| Formula | Space group | Case | Theory | Remark | Formation energy E_f [eV] |
|---|---|---|---|---|---|
| GeSiCSn | P3m1 | neutral Sn_Ge, pure-element reservoirs, 36-atom supercell | DFT-LDA | - | 1.03 |
| Cd4ZnTe5 | Cm | neutral Cd vacancy (site 4 of 4), 30-atom cell, from the pure elements | r²SCAN | - | 2.80 |
| α-LiAlO2 | R-3m | neutral O vacancy, 28-atom cell, from the pure elements | GGA-PBE | doubtful: it includes the strain energy of another functional's geometry | 6.80 |
| galena (PbS) | Fm3̄m | neutral Pb_S, 32-atom host supercell, S-rich regime | r²SCAN | doubtful: it includes the strain energy of another functional's geometry | 4.39 |
| HfGeO4 | I41/a | neutral Ge vacancy, 24-atom cell, from the pure elements | GGA-PBE | - | 10.45 |
| Mg-Y compound MgY₂ | R32 | neutral v_Y (next to 6 Mg and 6 Y), 24-atom host supercell, Y-rich regime | PET-OMat-S (machine-learned potential) | - | 1.19 |
| barium titanium oxide (Ba₂TiO₄) | I4/mmm | neutral Baᵢ, pure-element reservoirs, 35-atom supercell | AM05 | doubtful: it includes the strain energy of another functional's geometry | 4.81 |
| GeSi2C2Sn | P3m1 | neutral O interstitial, 24-atom cell, from the pure elements | GGA-PBE | - | -2.21 |
| Al₃SbP₂ | Cc | neutral Sb_Al (site 1 of 3), pure-element reservoirs, 36-atom supercell | GGA-PBE | - | 2.41 |
| SnGe₂N₄ | P2₁/m | neutral v_Sn, pure-element reservoirs, 28-atom supercell | r²SCAN+rVV10 | doubtful: it includes the strain energy of another functional's geometry | 7.94 |
| SrGa2H2 | P-3m1 | neutral Sr vacancy, 40-atom cell, from the pure elements | r²SCAN | doubtful | 3.62 |
| AlB₃N₂P₂ | Cm | neutral v_P (3-fold site), pure-element reservoirs, 32-atom supercell | PBE+D3(BJ) | - | 2.09 |
| 2H-AlP | - | neutral Al_P, 36-atom host supercell, Al-rich regime | AM05 | doubtful: it includes the strain energy of another functional's geometry | 3.38 |
| ZrGa2-type TiAl₂ | - | neutral Ti_Al (site 1 of 3), 36-atom host supercell, Ti-rich regime | SevenNet-l3i5 (machine-learned potential) | - | -0.49 |
| magnesium tin phosphide (MgSnP₂) | I4̄2d | neutral Mg_Sn, pure-element reservoirs, 32-atom supercell | MACE-MPA-0+D3(BJ) (machine-learned potential) | - | -0.17 |
| barium strontium hafnium oxide (Ba₂SrHf₃O₉) | P2/m | neutral v_O (site 3 of 4), pure-element reservoirs, 30-atom supercell | GGA-PBE | doubtful: it includes the strain energy of another functional's geometry | 6.72 |
| wurtzite BeO | P63mc | neutral Be vacancy, 36-atom cell, Be-rich | GGA-PBEsol | - | 8.83 |
| LaCoSi | P4/nmm | neutral Si-on-Co antisite, 24-atom cell, from the pure elements | MACE-MPA-0 (machine-learned potential) | - | 0.89 |
| ordered Ge₀.₁Si₀.₉ | Cm | neutral Geᵢ, 30-atom host supercell, Ge-rich regime | vdW-DF2 | doubtful: it includes the strain energy of another functional's geometry | 5.86 |
| ordered MoS₀.₂₅Se₁.₇₅ | P3m1 | neutral v_Mo (site 3 of 4), pure-element reservoirs, 36-atom supercell | r²SCAN+D3(BJ) | - | 5.72 |
| Ga2O3 | P-1 | neutral O vacancy (site 2 of 3), 30-atom cell, Ga-rich | PET-OMat-S (machine-learned potential) | - | 1.50 |
| WMoS2Se2 | Cm | neutral S-on-W antisite, 36-atom cell, from the pure elements | r²SCAN+D3(BJ) | - | 6.33 |
| Li2AuCd | Fm-3m | neutral Au-on-Li antisite, 32-atom cell, from the pure elements | GGA-PBEsol | - | 0.17 |
| zinc sulfide (ZnS) | Cm | neutral v_S (site 5 of 5), 30-atom host supercell, S-rich regime | r²SCAN | doubtful: it includes the strain energy of another functional's geometry | 3.91 |